Crystal & Space group & System & Method & Result \\
\hline
Cs3Tl2GaO6 & C2/m, no. 12 & (010) in-plane biaxial strain of -0.75% & HLE16 & m_e* 0.42 m_0 \\
cubic perovskite TlCaF3 & - & - & DFT (PBEsol) & threshold energy for strong absorption (10 per micrometer) 4.557 eV; spectral reflectance at 589 nm 8.711 %; optical constant n at 589 nm 1.837; extinction coefficient k at 589 nm 0.000; optical constant n at 193 nm 2.106; extinction coefficient k at 193 nm 0.980 \\
Pb4SiGe3 & R3m & - & MS1 & E_form 0.3 eV atom⁻¹ \\
CsHI2 & I4/mcm, no. 140 & uniaxial strain ∥ [100]: -0.5% & r²SCAN+SOC & cell volume per atom 43 A^3/atom \\